First-principles data

Crystal, Case, Theory, Remark, Result
N_O-F complex near the a-SiO2/a-InGaZnO4 interface, at a depth of 6.5 Å in amorphous InGaZnO4 from interface 1, HSE06, one site in one model; this method missed its lab check, isotropic N-14 hyperfine coupling of the atom with the most spin (charge state +3) 48.8 MHz
hexagonal La2O3, "N(O)-Al(La) pair, charge +2, spin 1/2, on the O site with 4 La at a mean 2.39 Å, about C1 symmetry, nucleus: O with 5 La at 2.42 to 2.98 Å, 3.14 Å from the atom with the most spin", r2SCAN on HSE06 geometries, -, quadrupole coupling eQVzz/h of ¹⁷O 0.83 MHz; net spin on the atom (in its Voronoi cell) 0.028 electrons
monoclinic ZrO2, "H(i)-Ca(Zr) pair, charge 0, spin 1/2, about C1 symmetry, nucleus: Ca with 1 H at 2.21 Å and 7 O at 2.22 to 2.50 Å, part of the defect, 2.5 Å from the atom with the most spin", DD-PBE0 on HSE06 geometries, this charge is never the stable one; the isotropic part lacks core polarization, isotropic ⁴³Ca hyperfine coupling a -0.11 MHz; axial ⁴³Ca hyperfine coupling b (A∥ = a + 2b) -1.13 MHz
RP-phase Sr4Ti3O10 with 4 Ba_Sr per 2 f.u., "energetically lowest arrangement found, zero-stress geometry, Fmm2 (No. 42)", PBEsol, not checked against measurements, "lowest zone-center optical phonon (34-atom cell, no LO-TO splitting) 61 cm-1; highest zone-center optical phonon (34-atom cell, no LO-TO splitting) 763 cm-1"
monoclinic-phase HfO2(001) capacitor with Ti3AlC(001) electrodes, "added Al atom (bonded to 1 O at 1.82 Å, 1 C at 2.07 Å and 2 Al at 2.74 to 2.78 Å; in the electrode's outer plane) at Al on Ti's site (in the electrode's outer plane) in a stack", PBEsol ΔSCF on r2SCAN geometries, atoms' shifts narrowly missed their lab check; one small model of the interface; the stack's own moments are left out; the frozen core made Al's shifts 12% off in test molecules, core-level Al 2p binding-energy shift (relative to the mean line inside the electrode without the defect) 1.12 eV; initial-state part of the Al 2p shift (relative to the mean line inside the electrode without the defect) 0.99 eV; final-state (screening) part of the Al 2p shift (relative to the mean line inside the electrode without the defect) 0.13 eV
a-GaZnO (Ga:Zn = 1:5), "Ga atom (neighbours O at 1.84, 1.84 and 1.85 Å; H at 1.67 Å; nearest metal Zn at 3.04 Å; 1.67 Å from the defect) at an O vacancy holding one H (charge +1; as H on metal; the missing O was bonded to 1 Ga and 2 Zn; nearest metals Ga at 1.7 Å, Zn at 1.9 Å, Zn at 2.1 Å, Ga at 3.2 Å and Zn at 3.2 Å)", HSE06 on r2SCAN geometries, such values missed their lab check; a learned potential made the glass, quadrupole coupling C_Q of ⁷¹Ga 7.6 MHz; field-gradient asymmetry η 0.48
amorphous In-Ga-Zn-O (In:Ga:Zn = 4:1:1), "Zn atom (bonded to 5 O; to 4 O without the defect; 2.70 Å from the defect) at interstitial H (charge -1; as a hydroxyl; nearest metals Zn at 2.4 Å, In at 2.5 Å, Zn at 2.7 Å, In at 2.8 Å and In at 3.0 Å)", HSE06 on r2SCAN geometries, "such values missed their lab check; a learned potential made the glass; it may ionize in a larger cell; metals trap two of the electrons, and in HSE06 such forms are almost never as stable as charge +1", quadrupole coupling C_Q of ⁶⁷Zn 8.5 MHz
bare Ir(111), "ordered monolayer of the carboxylic acid C8H8O2 (R-COOH → RCOO* + ½ H2, R = benzyl), 3.93 molecules per nm², 2 per cell", rev-vdW-DF2, -, mean number of bonds to the surface 2 per molecule; mean bond length from the molecule's O to the surface's Ir 2.09 Å
low-cristobalite SiO2 (101) facet terminated by single silanols at 4.9/nm², "surface O atom (bonded to Si, and to Si of the adsorbate; 0.1 Å above the adsorbate-free surface's top heavy atom) beside the adsorbed product of the step O-SiH2(NEt2)* + O3 → O-SiH(NEt2)(OOOH)* (earlier: SiH2(NEt2)2 binds at O-H and loses NEt2 as HNEt2), 0.61 nm⁻² coverage", r2SCAN+rVV10, the product may have lower forms, bond length O-Si 1.62 Å; bond length O-Si (to the adsorbate) 1.62 Å
fcc Cu bicrystal with substitutional Mo at its Σ5 (310)[001] symmetric tilt boundary, "Mo at one atom per 0.20 nm² of GB, loading along the GB normal at 0 K, no Poisson relaxation, 40-site bicrystal cell, narrowest dimension 3.6 Å, GB separation 12 Å, strain from clean bicrystal length L_0, σ > 0 in tension", r2SCAN, -, normal stress (at 0% strain) -0.7 GPa; normal stress (at 3% strain) 4.8 GPa; normal stress (at 6% strain) 9.4 GPa; normal stress (at 9% strain) 13.3 GPa; normal stress (at 12% strain) 16.3 GPa; normal stress (at 15% strain) 18.6 GPa
Pd on Ta's site in amorphous Ir45Ta55, mean over sites, PBEsol on r2SCAN geometries, not checked against measurements; a learned potential made the glass; only 2 sites gave a value, substitution energy (against bulk Pd and bulk Ta) 0.04 eV
reaction Ru(acac)2(CO)2* → Ru(acac)(CO)2* + acac* on Al-terminated RuAl(100) precovered with 1.9 CH3CH(CH2)CH3 per nm², "1.61 nm² cell, acac: acetylacetonate", rev-vdW-DF2, -, Ru-O distance in the transition state (breaking bond) 2.78 Å; magnitude of the transition state's imaginary frequency (rigid slab) 63 cm-1; net Bader charge on the adsorbate in the transition state -3.47 e; zero-point correction to the forward barrier -0.05 eV